Computed values

Ni7Au2 (P-31m), neutral Ni vacancy (V_{Ni}) (next to 6 Au and 6 Ni), calculated in a cell of 27 atoms by HSE06 -> average DOS within approximately ±0.4 eV of the Fermi level 0.305 states/eV per atom, spin polarization near E_F -38.44 %, cell spin magnetic moment 17.34 Bohr magnetons, highest spin moment of any atom 1.020 Bohr magnetons
NaAgC2 (P4/mmm) by GW (G₀W₀@r2SCAN) -> calculated band gap 2.50 eV
MgMnCu2S4 (I-42m) by HSE06 -> average DOS within approximately ±0.2 eV of the Fermi level 0.266 states/eV per atom, spin polarization near E_F 100 %, highest spin moment of any atom 4.029 Bohr magnetons
InCoTiSe3 (P2_1/m) by HISS -> highest spin moment of any atom 1.941 Bohr magnetons
MgLa2Y(100) slab (I-4m2), film thickness 4.9 Å by HSE06 -> workfunction 2.65 eV
rutile iridium oxide(100) slab, film thickness 6.7 Å by r²SCAN (remark: doubtful: the cells may differ in a second way, such as a distortion that only some of them made, so their differences needn't come from the stated change) -> average DOS within approximately ±0.2 eV of the Fermi level 0.747 states/eV per atom
InGa3Sb4 (Pm), Ge substituting for Ga (site 2 of 3), 1 in 12 by PBEsol (remark: doubtful) -> substitution energy 0.82 eV
Zn3SSeTe(100) slab (Imm2), film thickness 10.1 Å by PBEsol -> conduction band minimum below the vacuum level 3.78 eV
LaFAt2 (R3m), Te on the At site (Te_{At}) (site 1 of 2), site fraction 1/14 by HSE06+D3(BJ) (remark: doubtful: it includes the strain energy of another functional's geometry) -> substitution energy 2.43 eV
Ba3Hf3As5P (Cm) by PBEsol -> compression modulus 71 GPa
In3Se4 (R-3m), Mg substituting for In (3-fold site), 1 in 12 by r2SCAN+rVV10 -> substitution energy -1.30 eV
CaY2Se4 (P2/m), neutral Ca self-interstitial (Ca_{i}), calculated in a cell of 28 atoms by HSE06 (remark: doubtful) -> cell spin magnetic moment 0.498 Bohr magnetons, highest spin moment of any atom 0.037 Bohr magnetons
SrPd2ZnAl (I-4m2) by LDA (remark: doubtful: it includes the strain energy of another functional's geometry) -> enthalpy of formation -0.62 eV per atom
LaCu3Ga4 (P4/mmm), neutral Cu antisite on the Ga site (Cu_{Ga}), 32 atoms per supercell, pure elements as reference by r2SCAN-L (remark: doubtful: it includes the strain energy of another functional's geometry) -> defect formation enthalpy ΔH_f 0.62 eV
ZrTi2SnSe8 (C2/m), neutral Se vacancy (V_{Se}) (next to 1 Sn, 1 Ti and 1 Zr), 36 atoms per supercell, pure elements as reference by r2SCAN+D3(BJ) -> defect formation enthalpy ΔH_f 1.31 eV
VCr2Mn (F-43m) by PBEsol -> C44 96.12 GPa, highest spin moment of any atom 0.000 Bohr magnetons, isotropic Poisson ratio (VRH) 0.295, aggregate compressional wave velocity V_P 7.527 km/s, aggregate shear-wave velocity V_S 4.056 km/s, θ_D from elastic constants 601.1 K